Simulation summary

Q: What does HSE give for Lu- and Ta-codoped o-HfO2 (Pca2₁), Lu at 6.25% and Ta at 6.25% of the cation sublattice (fully relaxed, one Hf28Lu2Ta2O64 special quasirandom structure (SQS), single-domain, x_1 along the long axis and x_3 along P, with P referenced to fluorite) (remark: not checked against measurements)?
A: The elastic constant C44 is 97 GPa, the elastic constant C55 is 89 GPa and the elastic constant C66 is 132 GPa.

Q: What does GGA-PBEsol give for Ge- and Ti-codoped o-Hf0.5Zr0.5O2 (Pca2₁), Ge at 6.25% and Ti at 6.25% of the cation sublattice (fully relaxed, one Hf14Zr14Ge2Ti2O64 special quasirandom structure (SQS), single-domain, x_1 along the long axis and x_3 along P, with P referenced to fluorite) (remark: not checked against measurements)?
A: The elastic constant C44 is 77 GPa, the elastic constant C55 is 57 GPa and the elastic constant C66 is 103 GPa.

Task: estimate the r²SCAN result for HfO2 (Pca2₁) ((001) thin film under +3% epitaxial strain, equal biaxial, single-domain, Cartesian 1 along the longest lattice vector, 3 along +P with fluorite as the zero of polarization) (remark: not checked against measurements).
Answer: elastic constant C44 87 GPa, elastic constant C55 39 GPa and elastic constant C66 89 GPa

Q: What does HSE give for ZrO2 in the polar orthorhombic Pca2_1 structure doped with Si at 6.25% of cation sites and containing uncompensated O vacancies at 1.56% of O sites (fully relaxed, one Zr30Si2O63 special quasirandom structure (SQS), single-domain, x_1 along the long axis and x_3 along P, with P referenced to fluorite) (remark: not checked against measurements)?
A: The elastic constant C44 is 81 GPa, the elastic constant C55 is 42 GPa and the elastic constant C66 is 89 GPa.

Q: What does HSE give for Lu- and Nb-codoped o-ZrO2 (Pca2₁), Lu at 12.5% and Nb at 12.5% of the cation sublattice (fully relaxed, one Zr24Lu4Nb4O64 special quasirandom structure (SQS), single-domain, x_1 along the long axis and x_3 along P, with P referenced to fluorite) (remark: not checked against measurements)?
A: The elastic constant C44 is 83 GPa, the elastic constant C55 is 69 GPa and the elastic constant C66 is 111 GPa.

Task: estimate the r²SCAN result for O-deficient orthorhombic Pca2_1 HfO2 with uncompensated vacancies on 1.56% of the O sites (single-domain (111)-oriented film, -2% biaxial strain, Hf32O63 supercell, axis 1 along the long axis, axis 3 along the polarization referenced to fluorite) (remark: not checked against measurements).
Answer: elastic constant C44 100 GPa, elastic constant C55 104 GPa and elastic constant C66 147 GPa

Task: estimate the HSE result for polar orthorhombic HfO2 doped with 6.25% Y (cation-site basis) with both compensating (1.56%) and uncompensated (3.12%) vacancies on the O sites (fully relaxed, one Hf30Y2O61 special quasirandom structure (SQS), single-domain, x_1 along the long axis and x_3 along P, with P referenced to fluorite) (remark: not checked against measurements; an electronic state is unsure).
Answer: elastic constant C44 93 GPa, elastic constant C55 80 GPa and elastic constant C66 120 GPa

Q: What does r²SCAN give for Te-substituted Pca2₁ Hf0.5Zr0.5O2, 6.25% of cation sites (fully relaxed, one Hf15Zr15Te2O64 special quasirandom structure (SQS), single-domain, x_1 along the long axis and x_3 along P, with P referenced to fluorite) (remark: not checked against measurements)?
A: The elastic constant C44 is 90 GPa, the elastic constant C55 is 88 GPa and the elastic constant C66 is 119 GPa.

Q: What does r²SCAN give for the polar Pca2₁ phase of Hf0.5Zr0.5O2 with 6.25 cat.% Sc and F on 3.12% of anion sites (fully relaxed, one Hf15Zr15Sc2O62F2 special quasirandom structure (SQS), single-domain, x_1 along the long axis and x_3 along P, with P referenced to fluorite) (remark: not checked against measurements)?
A: The elastic constant C44 is 89 GPa, the elastic constant C55 is 86 GPa and the elastic constant C66 is 124 GPa.

Task: estimate the r²SCAN result for polar orthorhombic (Pca21) HfO2 with Be on 3.12% of the cation sites and compensating vacancies on 1.56% of the O sites ((001) film at -2% biaxial strain, one quasi-random Hf31BeO63 cell, single domain, axis 1 the long one and 3 along the polarization as counted from fluorite) (remark: not checked against measurements).
Answer: elastic constant C44 95 GPa, elastic constant C55 95 GPa and elastic constant C66 141 GPa

Q: What does GGA-PBEsol give for polar orthorhombic (Pca21) HfO2 with Sn on 6.25% of the cation sites ((001) film at +2% biaxial strain, one quasi-random Hf30Sn2O64 cell, single domain, axis 1 the long one and 3 along the polarization as counted from fluorite) (remark: not checked against measurements)?
A: The elastic constant C44 is 84 GPa, the elastic constant C55 is 63 GPa and the elastic constant C66 is 104 GPa.

Task: estimate the GGA-PBEsol result for the polar Pca2₁ phase of Hf0.5Zr0.5O2 with 6.25 cat.% Zn and compensating vacancies on 3.12% of O sites (fully relaxed, one Hf15Zr15Zn2O62 special quasirandom structure (SQS), single-domain, x_1 along the long axis and x_3 along P, with P referenced to fluorite) (remark: not checked against measurements).
Answer: elastic constant C44 69 GPa, elastic constant C55 72 GPa and elastic constant C66 97 GPa

Q: What does HSE give for the polar Pca2₁ phase of Hf0.5Zr0.5O2 with 6.25 cat.% V and N on 3.12% of anion sites (fully relaxed, one Hf15Zr15V2O62N2 special quasirandom structure (SQS), single-domain, x_1 along the long axis and x_3 along P, with P referenced to fluorite) (remark: not checked against measurements)?
A: The elastic constant C44 is 87 GPa, the elastic constant C55 is 69 GPa and the elastic constant C66 is 112 GPa.

Q: What does r2SCAN+rVV10 give for the polar Pca2₁ phase of Hf0.5Zr0.5O2 with 3.12 cat.% Ca and compensating vacancies on 1.56% of O sites (film orientation (001), biaxial strain +1%, alloy model: one Zr16Hf15CaO63 SQS, domain state: single, tensor axes: 1 = long axis, 3 = P direction from the fluorite reference) (remark: not checked against measurements)?
A: The elastic constant C44 is 85 GPa, the elastic constant C55 is 78 GPa and the elastic constant C66 is 111 GPa.

Task: estimate the r2SCAN+rVV10 result for the polar Pca2₁ phase of HfO2 with 9.38 cat.% Pb and compensating vacancies on 4.69% of O sites (fully relaxed, one Hf29Pb3O61 special quasirandom structure (SQS), single-domain, x_1 along the long axis and x_3 along P, with P referenced to fluorite) (remark: not checked against measurements).
Answer: elastic constant C44 83 GPa, elastic constant C55 76 GPa and elastic constant C66 97 GPa

Q: What does GGA-PBEsol give for gadolinium- and silicon-doped Pca2_1 ZrO2 with the two dopants on 6.25% and 3.12% of the cation sites respectively and 1.56% of the O sites vacant for charge compensation (fully relaxed, one Zr29Gd2SiO63 special quasirandom structure (SQS), single-domain, x_1 along the long axis and x_3 along P, with P referenced to fluorite) (remark: not checked against measurements)?
A: The elastic constant C44 is 63 GPa, the elastic constant C55 is 59 GPa and the elastic constant C66 is 96 GPa.